With r²SCAN, we obtain for AlRe3Lu2 in #194 a density of 14.46 g/cm³, an energy above competing phases of -8 meV/atom, a cohesive energy of 6.13 eV/atom and a states at Fermi level of 0.56 per eV per atom. Calculations on Ta7GdO19 in #188 with r²SCAN yield a density of 8.60 g/cm³, an energy above competing phases of -7 meV/atom and a cohesive energy of 7.41 eV/atom. With r²SCAN, we obtain for SbB4As3O16 in R3 a density of 2.68 g/cm³, an energy above competing phases of 104 meV/atom and a cohesive energy of 5.13 eV/atom. With r²SCAN, we obtain for NbVO5 in P212121 (no spin) a density of 3.25 g/cm³ and a cohesive energy of 6.31 eV/atom. Calculations on KNaLiBiO4 in P2/c with r2SCAN+rVV10 yield a density of 5.43 g/cm³, an energy above competing phases of 23 meV/atom and a cohesive energy of 3.77 eV/atom. With r2SCAN+rVV10, we obtain for Sc3Ge10SbTe16 in #2 a density of 5.93 g/cm³ and a cohesive energy of 3.56 eV/atom. Calculations on Rb5Gd2Sc3O10 in C2/m with r2SCAN+rVV10 yield a density of 5.50 g/cm³, an energy above competing phases of 23 meV/atom and a cohesive energy of 5.65 eV/atom. Calculations on PbS in C2/c with r2SCAN+rVV10 yield a density of 7.45 g/cm³, an energy above competing phases of 39 meV/atom and a cohesive energy of 3.72 eV/atom. In experiments on PbS (Fm-3m), the density is 7.5 g/cm³ (300 K) and the cohesive energy is 574.2 kJ/mol (standard enthalpy of atomisation at 298 K).